Computed values

When KAlTe2 (space group I-42d) is calculated with r²SCAN with spin-orbit coupling, the spin splitting at the valence edge in r2SCAN is 15 meV, the Rashba coefficient of the valence edge in r2SCAN is 0.27 eV Å, the share of the valence edge's spins on one axis in r2SCAN is 50 %, the spin splitting at the conduction edge in r2SCAN is 0.000 meV and the Rashba coefficient of the conduction edge in r2SCAN is 0.03 eV Å.
When InGa₂AlSb₄ (space group Pmn2₁) is calculated with r²SCAN with spin-orbit coupling, the spin splitting at the valence edge in r2SCAN is 0.000 meV, the Rashba coefficient of the valence edge in r2SCAN is 0.27 eV Å, the share of the valence edge's spins on one axis in r2SCAN is 88 %, the overall share of the valence edge's spins on one axis in r2SCAN is 85 % and the spin splitting at the conduction edge in r2SCAN is 7 meV.
We ran r²SCAN with spin-orbit coupling on SrCa₂Mg₆N₆ (space group P3̄1m) and found that its spin splitting at the valence edge in r2SCAN is 0.000 meV, its Rashba coefficient of the valence edge in r2SCAN is 0.00 eV Å, its spin splitting at the conduction edge in r2SCAN is 0.000 meV, its Rashba coefficient of the conduction edge in r2SCAN is 0.00 eV Å and its valley splitting of the valence edge in r2SCAN is 0.000 meV.
We ran r²SCAN with spin-orbit coupling on AgBiHgI₆ (space group R3) and found that its spin splitting at the valence edge in r2SCAN is 2 meV, its Rashba coefficient of the valence edge in r2SCAN is 0.04 eV Å, its spin splitting at the conduction edge in r2SCAN is 293 meV and its valley splitting of the valence edge in r2SCAN is 0.000 meV.